## Zr2HfS(001) surface (space group P42/n, no. 86)
r²SCAN results
workfunction: 3.6 eV

## Ta7Na3N12(13-3) surface (space group C2/m, no. 12)
r²SCAN results
workfunction: 3.0 eV

## Bi14Au14Ba13(0001) surface (space group R-3m, no. 166)
r²SCAN results
workfunction: 5.2 eV

## Ta2Sc4B6N3(10-15) surface (space group P-3m1, no. 164)
r²SCAN results
workfunction: 3.6 eV

## Zr2O(001) surface (space group I41/amd, no. 141)
r²SCAN results
workfunction: 2.9 eV

## PtNi(02-21) surface (space group R-3m, no. 166)
r²SCAN results
workfunction: 5.0 eV

## NiB4(11-23) surface (space group R-3m, no. 166), non-spin-polarized
r²SCAN results
workfunction: 5.2 eV

## Sn3La5Se(10-12) surface (space group P63/mcm, no. 193)
r2SCAN+rVV10 results
workfunction: 2.7 eV

## HfTi2N2 (space group Immm), (103) surface
r²SCAN results
workfunction: 3.2 eV

## Ni2Pt7Zn7Ga2 (space group Cmmm), (010) surface, no spin
r²SCAN results
workfunction: 4.8 eV

## theta-Al2Cu(101) surface
GGA-PBEsol results
workfunction: 4.6 eV

## SrScZr2N4 (space group R-3m), (01-18) surface
r²SCAN results
workfunction: 1.8 eV

## TiTe3 (space group P21/m), (100) surface
vdW-DF-cx results
workfunction: 4.8 eV

## CsCl-type RuSi (space group Pm-3m), (110) surface
r²SCAN results
workfunction: 5.0 eV

## AlAuPd2(102) surface (space group P4/mmm, no. 123)
r²SCAN results
workfunction: 4.9 eV

## WHf2C3(10-12) surface (space group P63/mmc, no. 194)
r²SCAN results
workfunction: 3.6 eV

## Heusler SnMnNi2(221) surface (space group Fm-3m, no. 225)
r²SCAN results
workfunction: 4.2 eV

## CsCl-type AuMg(221) surface
r²SCAN results
workfunction: 3.9 eV

## Mo3Ge2Si4(011) surface (space group Immm, no. 71)
r²SCAN results
workfunction: 4.5 eV

## Au8Hf(0001) surface (space group P-31m, no. 162)
r²SCAN results
workfunction: 4.8 eV

## Al2PbS3(0001) surface (space group P-3m1, no. 164)
r²SCAN results
workfunction: 6.2 eV

## AlRe5WV3(116) surface (space group I4/mmm, no. 139)
r²SCAN results
workfunction: 4.4 eV

## ThSc2CsTe2(0001) surface (space group P-3m1, no. 164)
r²SCAN results
workfunction: 1.7 eV

## Al3CuY2(0001) surface (space group P63/mmc, no. 194)
r²SCAN results
workfunction: 2.9 eV

## LuY4Co4Al3 (space group Pmc21), (010) surface
r²SCAN results
workfunction: 2.8 eV

## CuLiP2N4(110) surface (space group I-4, no. 82)
r²SCAN results
workfunction: 5.1 eV

## NiFeP(201) surface (space group P4/nmm, no. 129)
r²SCAN results
workfunction: 4.7 eV

## Zr2N(100) surface (space group I41/amd, no. 141)
r²SCAN results
workfunction: 3.1 eV

## Zr5CN4(10-12) surface (space group P63/mmc, no. 194)
r²SCAN results
workfunction: 3.0 eV

## GaNb2Ge2Si(001) surface (space group Pmma, no. 51)
r²SCAN results
workfunction: 4.3 eV

## ScHf6Sn2N6 (space group R-3m), (0001) surface
r²SCAN results
workfunction: 5.0 eV

## Hf2TiNbC4 (space group P2/m), (111) surface
r²SCAN results
workfunction: 3.8 eV